Relaxed structures from a DFT study of N2H4 adsorbed on bare wurtzite ZnO(10-10)

They can include metastable forms and reference structures, such as a clean host or a free molecule. Learned potentials proposed many of the starting structures, and made any amorphous part.

A slab (H4N2O64Zn64), relaxed in r2SCAN+rVV10 with the first 64 atoms held:
134
Lattice="12.9027 0 0 0 10.3924 0 0 0 26" pbc="T T F"
O 1.611 1.972 5
O 4.837 1.972 5
O 8.062 1.972 5
O 11.288 1.972 5
O 1.611 7.168 5
O 4.837 7.168 5
O 8.062 7.168 5
O 11.288 7.168 5
Zn 1.607 0.163 5.344
Zn 4.833 0.163 5.344
Zn 8.059 0.163 5.344
Zn 11.284 0.163 5.344
Zn 1.607 5.359 5.344
Zn 4.833 5.359 5.344
Zn 8.059 5.359 5.344
Zn 11.284 5.359 5.344
Zn 3.224 2.578 5.815
Zn 6.45 2.578 5.815
Zn 9.675 2.578 5.815
Zn 12.901 2.578 5.815
Zn 3.224 7.774 5.815
Zn 6.45 7.774 5.815
Zn 9.675 7.774 5.815
Zn 12.901 7.774 5.815
O 3.22 4.541 5.964
O 6.446 4.541 5.964
O 9.671 4.541 5.964
O 12.897 4.541 5.964
O 3.22 9.737 5.964
O 6.446 9.737 5.964
O 9.671 9.737 5.964
O 12.897 9.737 5.964
O 0.003 1.941 7.765
O 3.228 1.941 7.765
O 6.454 1.941 7.765
O 9.68 1.941 7.765
O 0.003 7.137 7.765
O 3.228 7.137 7.765
O 6.454 7.137 7.765
O 9.68 7.137 7.765
Zn -0.001 5.179 7.878
Zn 3.225 5.179 7.878
Zn 6.45 5.179 7.878
Zn 9.676 5.179 7.878
Zn -0.001 10.376 7.878
Zn 3.225 10.376 7.878
Zn 6.45 10.376 7.878
Zn 9.676 10.376 7.878
Zn 1.616 2.556 8.675
Zn 4.841 2.556 8.675
Zn 8.067 2.556 8.675
Zn 11.293 2.556 8.675
Zn 1.616 7.752 8.675
Zn 4.841 7.752 8.675
Zn 8.067 7.752 8.675
Zn 11.293 7.752 8.675
O 1.612 4.53 8.758
O 4.838 4.53 8.758
O 8.064 4.53 8.758
O 11.289 4.53 8.758
O 1.612 9.726 8.758
O 4.838 9.726 8.758
O 8.064 9.726 8.758
O 11.289 9.726 8.758
O 1.62 1.935 10.546
O 11.286 1.935 10.546
O 4.817 1.942 10.579
O 8.088 1.942 10.579
Zn 1.633 5.149 10.636
Zn 4.838 5.146 10.645
Zn 8.066 5.146 10.645
Zn 11.271 5.149 10.636
O 1.632 7.126 10.553
O 4.84 7.129 10.562
O 8.065 7.129 10.562
O 11.273 7.126 10.553
Zn 1.623 10.366 10.623
Zn 4.832 10.361 10.646
Zn 8.072 10.361 10.646
Zn 11.28 10.366 10.623
Zn 0.002 2.628 11.421
Zn 6.453 2.573 11.436
Zn 0.001 7.718 11.42
Zn 3.231 7.775 11.445
Zn 6.453 7.784 11.433
Zn 9.674 7.775 11.446
Zn 3.19 2.575 11.504
Zn 9.716 2.575 11.504
O 0.001 4.584 11.525
O 0 9.682 11.485
O 3.232 4.538 11.56
O 6.452 4.534 11.553
O 9.672 4.538 11.561
O 3.216 9.738 11.576
O 6.452 9.744 11.559
O 9.688 9.738 11.576
O 0.002 1.939 13.225
Zn 0 0 13.316
O 6.452 7.144 13.349
O 6.452 1.95 13.365
O 3.175 1.961 13.42
O 9.73 1.961 13.42
O 0.001 7.133 13.351
O 3.211 7.136 13.364
O 9.694 7.135 13.364
Zn 3.212 0.003 13.505
Zn 9.693 0.002 13.505
Zn 0.001 5.132 13.483
Zn 3.192 5.144 13.51
Zn 9.713 5.144 13.511
Zn 6.453 5.173 13.496
Zn 6.452 10.376 13.512
Zn 4.819 2.769 13.953
Zn 8.086 2.768 13.952
Zn 1.605 7.965 13.959
Zn 4.834 7.954 13.953
Zn 8.072 7.954 13.953
Zn 11.3 7.965 13.959
Zn 1.52 2.666 14.261
Zn 11.386 2.665 14.26
O 1.598 4.54 14.328
O 11.307 4.539 14.329
O 4.836 4.58 14.317
O 8.069 4.579 14.317
O 1.559 9.783 14.345
O 4.824 9.764 14.323
O 8.08 9.764 14.323
O 11.345 9.784 14.347
H 1.058 0.588 15.615
H 11.845 0.591 15.629
N 0.741 1.541 15.894
N 12.167 1.544 15.897
H 1.066 1.725 16.837
H 11.847 1.742 16.839

A slab (H4N2O64Zn64), relaxed in r2SCAN+rVV10 with the first 64 atoms held:
134
Lattice="12.9027 0 0 0 10.3924 0 0 0 26" pbc="T T F"
O 1.611 1.972 5
O 4.837 1.972 5
O 8.062 1.972 5
O 11.288 1.972 5
O 1.611 7.168 5
O 4.837 7.168 5
O 8.062 7.168 5
O 11.288 7.168 5
Zn 1.607 0.163 5.344
Zn 4.833 0.163 5.344
Zn 8.059 0.163 5.344
Zn 11.284 0.163 5.344
Zn 1.607 5.359 5.344
Zn 4.833 5.359 5.344
Zn 8.059 5.359 5.344
Zn 11.284 5.359 5.344
Zn 3.224 2.578 5.815
Zn 6.45 2.578 5.815
Zn 9.675 2.578 5.815
Zn 12.901 2.578 5.815
Zn 3.224 7.774 5.815
Zn 6.45 7.774 5.815
Zn 9.675 7.774 5.815
Zn 12.901 7.774 5.815
O 3.22 4.541 5.964
O 6.446 4.541 5.964
O 9.671 4.541 5.964
O 12.897 4.541 5.964
O 3.22 9.737 5.964
O 6.446 9.737 5.964
O 9.671 9.737 5.964
O 12.897 9.737 5.964
O 0.003 1.941 7.765
O 3.228 1.941 7.765
O 6.454 1.941 7.765
O 9.68 1.941 7.765
O 0.003 7.137 7.765
O 3.228 7.137 7.765
O 6.454 7.137 7.765
O 9.68 7.137 7.765
Zn -0.001 5.179 7.878
Zn 3.225 5.179 7.878
Zn 6.45 5.179 7.878
Zn 9.676 5.179 7.878
Zn -0.001 10.376 7.878
Zn 3.225 10.376 7.878
Zn 6.45 10.376 7.878
Zn 9.676 10.376 7.878
Zn 1.616 2.556 8.675
Zn 4.841 2.556 8.675
Zn 8.067 2.556 8.675
Zn 11.293 2.556 8.675
Zn 1.616 7.752 8.675
Zn 4.841 7.752 8.675
Zn 8.067 7.752 8.675
Zn 11.293 7.752 8.675
O 1.612 4.53 8.758
O 4.838 4.53 8.758
O 8.064 4.53 8.758
O 11.289 4.53 8.758
O 1.612 9.726 8.758
O 4.838 9.726 8.758
O 8.064 9.726 8.758
O 11.289 9.726 8.758
O 1.609 1.935 10.546
O 4.845 1.935 10.546
O 8.043 1.942 10.579
O 11.314 1.942 10.579
Zn 1.594 5.149 10.636
Zn 4.859 5.149 10.636
Zn 8.064 5.146 10.645
Zn 11.291 5.146 10.645
O 1.597 7.126 10.553
O 4.858 7.126 10.553
O 8.066 7.129 10.562
O 11.291 7.129 10.562
Zn 1.603 10.366 10.624
Zn 4.849 10.366 10.623
Zn 8.058 10.361 10.646
Zn 11.297 10.361 10.646
Zn 3.227 2.628 11.421
Zn 9.678 2.573 11.436
Zn 3.227 7.718 11.42
Zn 6.457 7.776 11.445
Zn 9.678 7.784 11.433
Zn 12.9 7.775 11.446
Zn 0.039 2.575 11.504
Zn 6.415 2.575 11.504
O 3.226 4.584 11.524
O 3.226 9.682 11.485
O 6.458 4.538 11.56
O 9.678 4.534 11.553
O 12.898 4.538 11.56
O 0.011 9.738 11.576
O 6.442 9.738 11.576
O 9.678 9.744 11.559
O 3.227 1.939 13.225
Zn 3.227 -0.001 13.316
O 9.678 7.145 13.349
O 9.678 1.95 13.365
O 0.053 1.961 13.42
O 6.401 1.961 13.42
O 0.017 7.136 13.364
O 3.227 7.133 13.351
O 6.437 7.136 13.364
Zn 0.015 0.003 13.505
Zn 6.438 0.003 13.505
Zn 0.035 5.144 13.51
Zn 3.226 5.132 13.483
Zn 6.418 5.144 13.51
Zn 9.678 5.173 13.496
Zn 9.678 10.376 13.513
Zn 8.045 2.768 13.953
Zn 11.312 2.769 13.953
Zn 1.623 7.965 13.959
Zn 4.83 7.964 13.959
Zn 8.059 7.954 13.953
Zn 11.297 7.954 13.953
Zn 1.708 2.666 14.261
Zn 4.745 2.666 14.26
O 1.63 4.539 14.328
O 4.823 4.54 14.328
O 8.061 4.579 14.317
O 11.295 4.58 14.317
O 1.668 9.784 14.346
O 4.785 9.783 14.346
O 8.05 9.764 14.323
O 11.306 9.764 14.323
H 2.17 0.589 15.619
H 4.285 0.591 15.624
N 2.488 1.542 15.896
N 3.965 1.544 15.896
H 2.165 1.73 16.838
H 4.287 1.737 16.838
